Computed values

Within DFT-HSE06, C49 HfSi2 [Cmcm] ((010) in-plane biaxial strain of +1.5%, no out-of-plane cell relaxation) is found to have a density of states within about 0.2 eV of the Fermi level of 0.253 states/eV per atom, an energy relative to the unstrained cell of 8.313 meV/atom and a mean in-plane stress, positive in tension of 5.236 GPa. AsSBr [P-1] (at a pressure of 2 GPa) was studied in DFT (LDA) (remark: without LO-TO splitting), where its highest zone-center phonon frequency equals 345 cm-1. Within DFT-PBEsol, Ag3ZrF7 [Cm] is found to have a lowest optical phonon at the zone centre (negative if imaginary) of 33.00 cm⁻¹, a mean electronic relative permittivity of 3.284 and a long-wavelength refractive index (mean over directions) of 1.812. Within SevenNet-l3i5 (machine-learned potential), Pb2CdSnTe4 [R3m] (+1% [0001] uniaxial strain) is found to have an energy relative to the unstrained cell of 0.372 meV/atom and a uniaxial stress, positive in tension of 0.364 GPa. AlAsO4 [Fd-3m] was studied in MACE-MPA-0 (machine-learned potential), where its Poisson's ratio (Hill average) equals 0.351. Sr2SnI6 [C2/m] (-1.5% biaxial strain parallel to (001)) was studied in HSE06+D3(BJ), where its theoretical smallest direct gap equals 3.166 eV, its energy relative to the unstrained cell equals 1.686 meV/atom and its mean in-plane stress, positive in tension equals -0.439 GPa. LaLuH4 [P4/mmm] (superlattice period 1 + 1) was studied in DFT-r2SCAN, where its formation energy equals -0.73 eV/atom. Within DFT-r2SCAN, Mg2LaNbO6 [R3] is found to have a volume of 12.0 Å³/atom. Within DFT-r2SCAN, BaSnZnSb2 [Cmc2_1] is found to have a theoretical band gap of 0.00 eV. Hf2CoSn3 [Cmmm] was studied in PBEsol+DMFT, where its largest lasting moment of a d shell in the paramagnet equals 0.515 μB, its largest instantaneous moment of a d shell equals 1.511 μB and its mass enhancement of the quasiparticles equals 1.365. Within DFT-HSE06, NaLiZrSe3 [C2/m] (+0.8% biaxial strain parallel to (001)) is found to have a theoretical smallest direct gap of 2.162 eV, an energy relative to the unstrained cell of 0.834 meV/atom and a mean in-plane stress, positive in tension of 0.738 GPa. Within rVV10, AgBrCl [P2_1/m] is found to have a density of states within about 0.2 eV of the Fermi level of 0.703 states/eV per atom. BaSrCu2S2F2 [P4mm] was studied in DFT-PBEsol (remark: doubtful), where its hole mass (harmonic mean over directions) equals 0.856 m_e. MgRuTe [F-43m] was studied in DFT-PBEsol (remark: without LO-TO splitting), where its highest zone-center phonon frequency equals 247 cm-1. Within PET-OMAD-S (machine-learned potential), BaCa4Cd [P4/mmm] is found to have a formation energy of -0.11 eV/atom. Cd3Hg5S6Se2 [P3m1] was studied in PET-OMat-S (machine-learned potential), where its volume equals 27.6 Å³/atom. In5AlSb6 [P3m1] was studied in DFT-HSE06, where its theoretical band gap equals 0.51 eV. Within DFT-PBEsol, AgLiHgSiTe4 [I-4] is found to have a formation energy of -0.24 eV/atom. Within PET-OMat-S (machine-learned potential), Ba2Sr2Ag [P4/mmm] is found to have an elastic constant C44 of 6.33 GPa, a Poisson's ratio (Hill average) of 0.270, a longitudinal speed of sound in a polycrystal of 2.599 km/s, a transverse speed of sound in a polycrystal of 1.458 km/s and an elastic Debye temperature of 128.4 K. TiNb2V2N5 [P3m1] was studied in DFT-PBEsol, where its bulk modulus equals 327 GPa. Within DFT-HSE06, ordered Mg0.5Hg0.5Se [P-4m2] (+2.4% biaxial strain parallel to (001)) is found to have a lowest optical phonon at the zone centre (negative if imaginary) of 46.64 cm⁻¹. Within DFT-r2SCAN, BaMgPt2Zn [I-4m2] is found to have a resistivity from phonons at 300 K (in the basal plane) of 18.50 μΩ cm, a resistivity from phonons at 300 K (along c) of 17.27 μΩ cm, an electron-phonon coupling constant λ of 0.234 and an electrons' mean free path at 300 K of 12.70 nm. CsLiCuAgBr4 [C2] was studied in DFT-HSE06, where its formation energy equals -1.20 eV/atom. Within r2SCAN+SOC, In4AlPSb4 [R3m] is found to have a formation energy of -0.24 eV/atom.